First-principles data

| formula | symmetry | theory | compression modulus [GPa] |
|---|---|---|---|
| Ag2Ca5In | I4/mcm, No. 140 | r2SCAN | 32 |